{"formula": "TaWS4", "sg": "Cm, #8", "case": "ultrathin sheet, 1 monolayer", "xc": "PBE+D3(BJ)", "EA [eV]": 5.6}
{"formula": "ordered Mg0.75Zn0.25I2", "sg": "P-3m1, #164", "xc": "PET-MAD-S 1.6+D3(BJ) (machine-learned potential)", "V/N [Å³/atom]": 33}
{"formula": "α-titanium trichloride", "case": "ultrathin sheet, N = 2 layers", "xc": "PBE+D3(BJ)", "mean density of states in a window of roughly ±0.2 eV centred on EF [states/eV per atom]": 0.675, "electron spin polarization in an energy window around EF [%]": 99.98, "maximum spin magnetic moment on a single atom [μB]": 0.835}
{"formula": "MgCd2ZnTe4", "sg": "Cm, #8", "xc": "MACE-MPA-0 (machine-learned potential)", "V/N [Å³/atom]": 34}
{"formula": "LaYO3 (lanthanum yttrium oxide)", "sg": "C2/m, #12", "case": "neutral Y_La, relative to the pure elements, supercell of 30 atoms", "xc": "MACE-MPA-0 (machine-learned potential)", "formation energy [eV]": -0.3}
{"formula": "TiPtSe2Te2", "case": "sheet", "xc": "r²SCAN", "remark": "doubtful", "ionization potential (IP) [eV]": 5.0}
{"formula": "Pt5Au3", "sg": "I4/mmm, #139", "xc": "EAM (force field)", "transverse elastic wave velocity in the polycrystal [km s⁻¹]": 1.545, "Debye temperature ΘD from the average sound velocity [K]": 202.7}
{"formula": "TiNbCN", "sg": "I-4m2, #119", "xc": "PET-OMAD-S (machine-learned potential)", "compression modulus [GPa]": 267}